Calculated properties

Crystal & Theory & r(As-C), leaving ligand, reactant geometry [Å] & Total Wiberg-Mayer bond index to the leaving ligand & Relaxed force constant of the bond that breaks [N/m] & Total Bader charge of the departing ligand in the reactant complex [e] & non-ZPE-corrected dissociation energy to fragments in their unrelaxed geometries [kJ/mol] \\
\hline
gas-phase reaction AsMe2(nPr) → AsMe2 + nPr & PBE0-D3(BJ) & 1.970 & 0.95 & 239 & -0.28 & 301 \\
the gas-phase reaction AsMe2(CF3) → AsMe2 + CF3 & PBE0-D3(BJ) & 2.007 & 0.87 & 228 & -0.44 & 295 \\
the gas-phase reaction As(iPr)3 → As(iPr)2 + iPr & PBE0-D3(BJ) & 2.002 & 0.93 & 209 & -0.26 & 283 \\